With DFT (r2SCAN), we obtain for CoPtFe5 (space group R3m) a density of 10.03 g/cm³, a mean distance to the nearest neighbour of 2.529 Å, a lattice constant a of 2.668 Å, a lattice constant c of 42.95 Å and a mean distance from the Fe site to its 12 nearest neighbours of 2.612 Å.
Calculations on cubic Cu7Sb (space group Fm-3m, #225) with DFT (r2SCAN) yield a density of 9.136 g/cm³, a mean distance to the nearest neighbour of 2.631 Å, a lattice constant a of 7.441 Å and a mean distance from the Sb site to its 12 nearest neighbours of 2.631 Å.
With DFT (PBEsol), we obtain for cubic lutetium fluoride (space group Pm-3m, #221) (uniaxial [001] strain of +2.4%) a density of 4.855 g/cm³, a mean distance to the nearest neighbour of 2.144 Å, a shortest distance from F to its first shell of neighbours of 2.131 Å, a longest distance from F to its first shell of neighbours of 2.184 Å and a mean transverse strain of -0.108 %. As measured, unstrained LuF3 (orthorhombic, Pnma) has a density of 8.3 g/cm³ (298 K).
With r2SCAN+D3(BJ), we obtain for Al2TeSe (space group P-6m2) a density of 3.863 g/cm³, a mean distance to the nearest neighbour of 2.543 Å, a lattice constant a of 3.914 Å, a lattice constant c of 16.89 Å and a mean distance from the Al site to its 4 nearest neighbours of 2.560 Å.
With DFT (r2SCAN), we obtain for triclinic CuAgGa2Se4 (space group P1, #1) a density of 5.524 g/cm³, a mean distance to the nearest neighbour of 2.405 Å, a lattice constant a of 6.992 Å, a lattice constant b of 7.030 Å and a lattice constant c of 8.139 Å.
Calculations on cubic Mn7Ru (space group Im-3m, #229) with DFT (PBEsol) yield a density of 8.857 g/cm³, a mean distance to the nearest neighbour of 2.454 Å, a lattice constant a of 5.668 Å and a mean distance from the Mn site to its 8 nearest neighbours of 2.454 Å.
With DFT (r2SCAN), we obtain for cubic Zr3TiSe (space group Pm-3m, #221) a density of 5.468 g/cm³, a mean distance to the nearest neighbour of 2.683 Å, a lattice constant a of 4.955 Å and a mean distance from the Se site to its 6 nearest neighbours of 2.477 Å.
With DFT (r2SCAN), we obtain for trigonal Al2Au2Sn (space group P3m1, #156) a density of 8.984 g/cm³, a mean distance to the nearest neighbour of 2.616 Å, a lattice constant a of 4.303 Å, a lattice constant c of 6.530 Å and a mean distance from the Al site to its first shell of neighbours of 2.772 Å.
Calculations on monoclinic HfTaV2O8 (space group C2/m, #12) with DFT (r2SCAN) yield a density of 7.359 g/cm³, a mean distance to the nearest neighbour of 1.979 Å, a lattice constant a of 9.257 Å, a lattice constant b of 6.206 Å, a lattice constant c of 4.630 Å and a β of the conventional cell of 90.06 °.
Calculations on trigonal ordered Si0.5Ge0.5 (space group P3m1, #156) with hybrid DFT (HSE06) yield a density of 3.924 g/cm³, a mean distance to the nearest neighbour of 2.399 Å, a lattice constant a of 3.916 Å, a lattice constant c of 32.09 Å and a mean distance from the Ge site to its 4 nearest neighbours of 2.401 Å.
With hybrid DFT (HSE06), we obtain for orthorhombic Ba3SnO4 (space group Amm2, #38) a density of 6.127 g/cm³, a mean distance to the nearest neighbour of 2.418 Å, a lattice constant b of 7.944 Å, a lattice constant c of 7.750 Å and a mean distance from the Sn site to its 2 nearest neighbours of 2.038 Å.
Calculations on orthorhombic VCo4Ga3 (space group Cmmm, #65) (Cmmm chemical order, 33% hetero-pairs) with DFT (r2SCAN) yield a density of 8.782 g/cm³ and a mean distance to the nearest neighbour of 2.448 Å.
Calculations on orthorhombic Sn4PbSi3 (space group Amm2, #38) with DFT (r2SCAN) yield a density of 5.379 g/cm³, a mean distance to the nearest neighbour of 2.593 Å, a lattice constant a of 4.367 Å, a lattice constant b of 8.664 Å, a lattice constant c of 12.50 Å and a mean distance from the Pb site to its 4 nearest neighbours of 2.794 Å.
Calculations on monoclinic PdAu2F5 (space group C2/m, #12) with DFT (PBEsol) yield a density of 7.686 g/cm³, a mean distance to the nearest neighbour of 2.039 Å, a lattice constant a of 6.592 Å, a lattice constant b of 10.61 Å, a lattice constant c of 4.162 Å and a β of the conventional cell of 117.9 °.
Calculations on cubic V3IrN (space group Pm-3m, #221) with DFT (PBEsol) yield a density of 10.25 g/cm³, a mean distance to the nearest neighbour of 2.098 Å, a lattice constant a of 3.874 Å and a mean distance from the V site to its 2 nearest neighbours of 1.937 Å.
With hybrid DFT (HSE06), we obtain for monoclinic Cd2Ti2SnO8 (space group C2/m, #12) a density of 5.770 g/cm³, a mean distance to the nearest neighbour of 1.993 Å, a lattice constant a of 11.15 Å, a lattice constant b of 6.073 Å, a lattice constant c of 5.233 Å and a β of the conventional cell of 112.8 °.
Calculations on tetragonal Hf5Ni3 (space group P4/mmm, #123) with DFT (r2SCAN) yield a density of 12.87 g/cm³, a mean distance to the nearest neighbour of 2.743 Å, a lattice constant a of 3.158 Å, a lattice constant c of 13.83 Å and a mean distance from the Hf site to its first shell of neighbours of 2.998 Å.
Calculations on RbLiCuSe2 (space group I-4m2) with DFT (PBEsol) yield a density of 4.689 g/cm³, a mean distance to the nearest neighbour of 2.661 Å, a lattice constant a of 4.074 Å, a lattice constant c of 13.39 Å and a mean distance from the Cu site to its 4 nearest neighbours of 2.452 Å.
Calculations on trigonal TiMoReS6 (space group P3m1, #156) with r2SCAN+rVV10 yield a density of 5.295 g/cm³, a mean distance to the nearest neighbour of 2.404 Å, a lattice constant a of 3.250 Å, a lattice constant c of 17.91 Å and a mean distance from the S site to its 3 nearest neighbours of 2.406 Å.
Calculations on rhombohedral Fe3NiS6 (space group R-3, #148) with DFT (r2SCAN) (remark: doubtful) yield a density of 4.312 g/cm³, a mean distance to the nearest neighbour of 2.288 Å, a lattice constant a of 5.816 Å, a lattice constant c of 16.51 Å and a mean distance from the Fe site to its 6 nearest neighbours of 2.333 Å.
Calculations on cubic lanthanum stannate (space group Fd-3m, #227) (uniaxial [110] strain of -1.5%) with hybrid DFT (HSE06) yield a density of 6.841 g/cm³, a mean distance to the nearest neighbour of 2.134 Å, a shortest distance from Sn to its first shell of neighbours of 2.055 Å, a longest distance from Sn to its first shell of neighbours of 2.083 Å and a mean transverse strain of 0.414 %.
Calculations on ZnSe (space group P63/mmc) with DFT (PBEsol) yield a density of 6.489 g/cm³, a mean distance to the nearest neighbour of 2.643 Å, a lattice constant a of 3.749 Å, a lattice constant c of 6.068 Å and a mean distance from the Zn site to its 8 nearest neighbours of 2.741 Å. In the lab, ZnSe (zincblende, F-43m) shows a density of 5.261 g/cm³.
With DFT (r2SCAN), we obtain for orthorhombic Hf2NbGeO8 (space group Cmmm, #65) a density of 7.771 g/cm³, a mean distance to the nearest neighbour of 1.981 Å, a lattice constant a of 6.650 Å, a lattice constant b of 6.656 Å, a lattice constant c of 6.282 Å and a mean distance from the Nb site to its 6 nearest neighbours of 2.034 Å.
Calculations on monoclinic Cr8Al (space group C2/m, #12) with DFT (r2SCAN) yield a density of 7.088 g/cm³, a mean distance to the nearest neighbour of 2.405 Å, a lattice constant a of 9.019 Å, a lattice constant b of 8.566 Å, a lattice constant c of 2.828 Å and a β of the conventional cell of 108.3 °.
With DFT (r2SCAN), we obtain for orthorhombic Ru3Ir (space group Pmm2, #25) a density of 14.98 g/cm³, a mean distance to the nearest neighbour of 2.656 Å, a lattice constant a of 2.716 Å, a lattice constant b of 4.293 Å, a lattice constant c of 4.709 Å and a mean distance from the Ir site to its 12 nearest neighbours of 2.690 Å.
Calculations on Pb7SnSe8 (space group Fm-3m) (-1% biaxial strain in the (001) plane) with hybrid DFT (HSE06) yield a density of 7.995 g/cm³, a mean distance to the nearest neighbour of 3.037 Å, a shortest distance from Se to its first shell of neighbours of 3.013 Å, a longest distance from Se to its first shell of neighbours of 3.114 Å and a strain normal to the (001) plane of 0.203 %.
With rev-vdW-DF2, we obtain for brucite-type H2FeO2 a density of 3.720 g/cm³, a mean distance to the nearest neighbour of 1.209 Å, a lattice constant a of 3.167 Å, a lattice constant c of 4.619 Å and a mean distance from the Fe site to its 6 nearest neighbours of 2.130 Å. When it is measured, the density is 3.4 g/cm³ (hexagonal, 298 K) and a = 3.25 Å (CdI2 type (C6)).
With DFT (r2SCAN), we obtain for cubic LuCu7O12 (space group Im-3, #204) a density of 7.157 g/cm³, a mean distance to the nearest neighbour of 1.913 Å, a lattice constant a of 7.222 Å and a mean distance from the Lu site to its 12 nearest neighbours of 2.521 Å.
Calculations on rhombohedral ZrW3CrN5 (space group R3m, #160) with DFT (r2SCAN) yield a density of 12.35 g/cm³, a mean distance to the nearest neighbour of 2.149 Å, a lattice constant a of 2.949 Å, a lattice constant c of 40.97 Å and a mean distance from the W site to its 6 nearest neighbours of 2.195 Å.
Calculations on orthorhombic niobium trialuminide (space group Pmm2, #25) with DFT (r2SCAN) yield a density of 4.459 g/cm³, a mean distance to the nearest neighbour of 2.801 Å, a lattice constant a of 2.801 Å, a lattice constant b of 4.693 Å, a lattice constant c of 4.926 Å and a shortest distance from Al to another atom of 2.801 Å. As measured, NbAl3 (DO22, I4/mmm) has a density of 4.5 g/cm³ (approximate).
Calculations on tetragonal ZnCd2S2Se (space group I4mm, #107) with DFT (PBEsol) yield a density of 6.143 g/cm³, a mean distance to the nearest neighbour of 2.560 Å, a lattice constant a of 3.828 Å, a lattice constant c of 15.98 Å and a mean distance from the Zn site to its 6 nearest neighbours of 2.654 Å.
With DFT (r2SCAN), we obtain for Zn2Si2SbPAs2 (space group C2) a density of 4.590 g/cm³, a mean distance to the nearest neighbour of 2.355 Å, a lattice constant a of 12.30 Å, a lattice constant b of 5.666 Å, a lattice constant c of 5.674 Å and a β of the conventional cell of 116.4 °.